Computed values

Compound, Symmetry, Functional, DOS near E_F (about ±0.4 eV) [states/eV per atom]
Zn3Cu4, "R-3, no. 148", r²SCAN+rVV10, 0.248